First-principles data

interstitial O near the a-SiO$_2$/a-InGaZnO$_4$ interface (model 2), 5.1 Å into the amorphous SiO2 from interface 1, bonded to 2 Si at charge 0 by DFT-r2SCAN (remark: one site in one model; shallow levels aren't counted; the defect moves or rebonds away from this site) => equilibrium charge state over the entire bandgap of amorphous InGaZnO$_4$ 0.00 e
Hf on Ga's site near the interface of amorphous Al2O3 on amorphous InGaZnO4, 0.4 Å into the amorphous InGaZnO4 from interface 2, at a site bonded to 5 O by TASK (remark: one site in one model; shallow levels aren't counted) => equilibrium charge state over the entire bandgap of amorphous InGaZnO$_4$ 1 e
V_O + H near the interface of a-HfO$_2$ on a-InGaZnO$_4$, 0.8 Å into the amorphous InGaZnO4 from interface 1 by DFT-HSE06 (remark: one site in one model; shallow levels aren't counted; the passivant doesn't stay bonded at the defect; includes a wider rearrangement of the stack) => equilibrium charge state over the entire bandgap of amorphous InGaZnO$_4$ 3 e